Q: What does HSE06 hybrid DFT give for glassy Si₀.₇₈Mg₀.₂₂O₁.₀₄N₀.₄₉ (remark: a learned potential made the glass)?
A: The calculated gap with tail states is 4.32 eV.

Task: estimate the HSE06 hybrid DFT result for amorphous Al43Si40La17 oxynitride with 32% N (remark: a learned potential made the glass).
Answer: calculated gap with tail states 4.36 eV

Task: estimate the HSE06 hybrid DFT result for glassy Al₀.₅₆Si₀.₄₄O₀.₉₇N₀.₅ (remark: a learned potential made the glass).
Answer: calculated gap with tail states 4.31 eV

Task: estimate the HSE06 hybrid DFT result for amorphous Si51Sr49 oxynitride with 34% N (remark: a learned potential made the glass).
Answer: calculated gap with tail states 3.61 eV

Q: What does HSE06 hybrid DFT give for glassy (SiO₂)₀.₆(MgO)₀.₄ (remark: a learned potential made the glass)?
A: The calculated gap with tail states is 5.64 eV.

Q: What does HSE06 hybrid DFT give for glassy (SiO₂)₀.₅₇(MgO)₀.₃₅₅(Y₂O₃)₀.₀₇₅ (remark: a learned potential made the glass)?
A: The calculated gap with tail states is 5.56 eV.

Q: What does HSE06 hybrid DFT give for amorphous Si74Ta26 oxynitride with 31% N (remark: a learned potential made the glass)?
A: The calculated gap with tail states is 3.56 eV.

Task: estimate the HSE06 hybrid DFT result for melt-quenched amorphous Si–Ta–Ti–O (21.1 at.% Si, 8.6 at.% Ta, 2.2 at.% Ti and 68.1 at.% O) (remark: a learned potential made the glass).
Answer: calculated gap with tail states 5.14 eV

Q: What does HSE06 hybrid DFT give for glassy La₀.₃₉Si₀.₃₉Ta₀.₂₂O₁.₃₂N₀.₄ (remark: a learned potential made the glass)?
A: The calculated gap with tail states is 3.85 eV.

Q: What does HSE06 hybrid DFT give for glassy (SiO₂)₀.₆₂₁(Al₂O₃)₀.₂₀₇(Y₂O₃)₀.₁₇₂ (remark: a learned potential made the glass)?
A: The calculated gap with tail states is 5.80 eV.

Q: What does HSE06 hybrid DFT give for glassy (Al₂O₃)₀.₃₉₄(SiO₂)₀.₄₂₅(La₂O₃)₀.₁₈₁ (remark: a learned potential made the glass)?
A: The calculated gap with tail states is 5.53 eV.

Task: estimate the HSE06 hybrid DFT result for amorphous Si78Ta16Al6 oxynitride with 34% N (remark: a learned potential made the glass).
Answer: calculated gap with tail states 3.52 eV

Task: estimate the HSE06 hybrid DFT result for amorphous Si44La37Al19 oxide (remark: a learned potential made the glass).
Answer: calculated gap with tail states 5.62 eV

Task: estimate the HSE06 hybrid DFT result for glassy (Al₂O₃)₀.₃₅₂(SiO₂)₀.₅₉₂(La₂O₃)₀.₀₅₆ (remark: a learned potential made the glass).
Answer: calculated gap with tail states 5.55 eV

Task: estimate the HSE06 hybrid DFT result for amorphous Al74Si26 oxide (remark: a learned potential made the glass).
Answer: calculated gap with tail states 5.34 eV

Q: What does r2SCAN meta-GGA give for amorphous Al51Si49 oxynitride with 33% N (remark: a learned potential made the glass)?
A: The calculated gap with tail states is 3.64 eV.

Task: estimate the r2SCAN meta-GGA result for amorphous Si94Ti6 oxynitride with 9% N (remark: a learned potential made the glass).
Answer: calculated gap with tail states 2.98 eV

Q: What does HSE06 hybrid DFT give for glassy (Al₂O₃)₀.₄₀₄(SiO₂)₀.₅₂₉(Y₂O₃)₀.₀₆₆ (remark: a learned potential made the glass)?
A: The calculated gap with tail states is 5.57 eV.

Q: What does HSE06 hybrid DFT give for glassy (SiO₂)₀.₈₃₃(La₂O₃)₀.₁₁₁(TiO₂)₀.₀₅₆ (remark: a learned potential made the glass)?
A: The calculated gap with tail states is 5.18 eV.

Task: estimate the HSE06 hybrid DFT result for glassy Si₀.₅₈Al₀.₂₈Y₀.₁₄O₀.₉₇N₀.₅₅ (remark: a learned potential made the glass).
Answer: calculated gap with tail states 4.66 eV

Task: estimate the HSE06 hybrid DFT result for amorphous Si67Mg33 oxide (remark: a learned potential made the glass).
Answer: calculated gap with tail states 5.32 eV

Task: estimate the r2SCAN meta-GGA result for glassy Si₀.₃₉Al₀.₃La₀.₁₉Ta₀.₁₂O₁.₃₂N₀.₃₃ (remark: a learned potential made the glass).
Answer: calculated gap with tail states 3.42 eV

Q: What does r2SCAN meta-GGA give for glassy Si₀.₇₆Y₀.₁₆Ti₀.₀₈O₁.₄₇N₀.₃ (remark: a learned potential made the glass)?
A: The calculated gap with tail states is 2.29 eV.

Q: What does HSE06 hybrid DFT give for glassy (SiO₂)₀.₆₉₅(La₂O₃)₀.₂₂(TiO₂)₀.₀₈₅ (remark: a learned potential made the glass)?
A: The calculated gap with tail states is 4.86 eV.